DFT results

- CH2NH2* → CHNH2* + H* on the Al-terminated Al3Ti(110) surface: r²SCAN+rVV10//rev-vdW-DF2 (remark: not checked against measurements) reaction energy (each species adsorbed separately) 0.77 eV
- monoclinic Ga2O3, Co atom occupying a Ga lattice site (Co_{Ga}), in its lowest form at each charge: DD-r²SCAN (remark: the supercell may bias an open shell's anisotropy; not checked against measurements) lowest principal value of the elastic dipole (positive if it expands the crystal) (charge -1, Fermi level at the valence band top) 3.6 eV, middle principal value of the elastic dipole (positive if it expands the crystal) (charge -1, Fermi level at the valence band top) 4.9 eV, highest principal value of the elastic dipole (positive if it expands the crystal) (charge -1, Fermi level at the valence band top) 6.4 eV
- a-InGaZnO (In:Ga:Zn = 4:2:3), O atom (bonded to 2 In, 1 Ga and 1 Zn; 2.85 Å from the defect) at an O vacancy holding one H (charge +1; as H on metal; the missing O was bonded to 1 In, 1 Ga and 2 Zn; nearest metals Ga at 1.7 Å, Zn at 2.1 Å, In at 2.5 Å, Zn at 2.8 Å and Zn at 3.5 Å): LAK on r²SCAN geometries (remark: such values missed their lab check; a learned potential made the glass; the sign means little, as η is near 1) quadrupole coupling C_Q of ¹⁷O 2.80 MHz
- Σ35 (513)[11-2] symmetric tilt grain boundary in L12 Al3Sc: PBEsol + Landauer transport (remark: the same calculation in r2SCAN missed its lab check on pure metals' clean boundaries) specific resistance 1.96 fΩ m², mean electron reflection probability 53.0 %, Landauer conductance per area 0.2698 ×10¹⁵ S/m²
- the reaction MoNF5* → MoF5* + N* on Mo/N-terminated β-Mo2N(001): harmonic transition-state theory on rev-vdW-DF2 (remark: this method missed its lab check on barriers) log10 of the forward rate constant in s⁻¹ (200 °C) 6.0, log10 of the forward rate constant in s⁻¹ (300 °C) 7.1, log10 of the forward rate constant in s⁻¹ (400 °C) 7.9, log10 of the backward rate constant in s⁻¹ (300 °C, per site at unit coverages) -5.3
- reaction Al(acac)(CH3)* → Al(acac)* + CH3* on Al/Ir-terminated IrAl(110), acac: acetylacetonate: rev-vdW-DF2 (remark: this method missed its lab check) activation barrier from the adsorbed reactant 0.90 eV
- gas-phase reaction Hf(NMe2)3(OMe) → Hf(NMe2)2(OMe) + NMe2: ωB97M-V//PBE0-D3(BJ) (remark: not checked against measurements) bond dissociation enthalpy at 298 K 389.3 kJ/mol, Gibbs energy of reaction at 298 K and 1 bar 330 kJ/mol, Gibbs energy of reaction at 500 K and 1 bar 289 kJ/mol, Gibbs energy of reaction at 700 K and 1 bar 248 kJ/mol
- gas-phase reaction AlH(CH3)2 → Al(CH3) + CH4: PBE0-D3(BJ) magnitude of the transition state's imaginary frequency 1319 cm-1, Al-C distance in the transition state (breaking bond) 2.235 Å, Al-H distance in the transition state (breaking bond) 1.582 Å, C-H distance in the transition state (forming bond) 1.707 Å
- amorphous MoO3 with 4.1 OH per nm² (a model of molybdenum's native oxide), reaction MoCl5 → MoCl4* + Cl* at a full inhibitor layer of 3-hexyne (bound by hexyne + H* → C6H11*; 2.7 per nm²), less one molecule per cell,, 1.46 nm² cell: rev-vdW-DF2//r²SCAN+rVV10 (remark: not checked against measurements; one patch of a glass that a learned potential made; the top may be a constrained point on the way into the layer) transition-state energy (relative to the separated reactants) -0.46 eV, activation barrier (from the adsorbed state) 0.27 eV, shift of the transition-state energy by the inhibitor (inhibited less uninhibited surface, each at its best site) 0.29 eV
- adsorbate-free Mo(110), Ti atom (in Cl3Ti; bonded to 3 Cl, and to 3 Mo of the surface) of the adsorbed product of the step TiCl4 → TiCl3* + Cl*, coverage 0.89 per nm²: r²SCAN on r²SCAN+rVV10 geometries (remark: the product may have lower forms) Bader charge of Ti (ground state) 1.30 e, Bader charge of Ti (with the core hole, counting its charge) 0.95 e, adsorbate's gain of Bader electrons with the core hole (which overstates the charge transfer) 1.27
- pristine NiSi(010) in the Pnma setting with b as the smallest lattice parameter, C atom (in C2H3O; bonded to 3 H and C) of reacted acetic acid (split into C2H3O (on Ni and Si) and OH (on Si)), coverage 0.89 per nm²: r²SCAN ΔSCF on r²SCAN+rVV10 geometries (remark: its lab check passed, but had no case like this; the thin slab distorts; the surface is metastable, as it has a lower form; other products may be lower) core-level C 1s binding energy (from the Fermi level, calibrated to one measured line) 284.24 eV
- gas-phase reaction HfI4 + B(OH)(OSiH3)2 → Hf(OB(OSiH3)2)I3 + HI, second reactant: a molecular model of boron's hydroxyl; surface modeled: silica: PW6B95-D3(BJ)//ωB97X-D3(BJ) (remark: not checked against measurements; another of the model's groups binds in the highest saddle, which may lie too low) activation enthalpy at 298 K (from separated reactants, singlet path) 2.9 kJ/mol